Calculated properties

| Compound | System | Theory | Remark | Transition level below conduction band (+1/-1) [eV] |
|---|---|---|---|---|
| substitutional N at the O site in low-density amorphous InGaZnO$_4$ (ρ = 4.75 g/cm³) | oxygen position formerly bound to one gallium (1.81 Å) and two indium atoms (2.05, 2.21 Å) | DFT (r2SCAN) | a learned potential made the glass; not checked against measurements, and a related check on crystals missed; the RPA puts such levels lower in energy; one site in one model; may include the glass's own relaxation | 1.06 |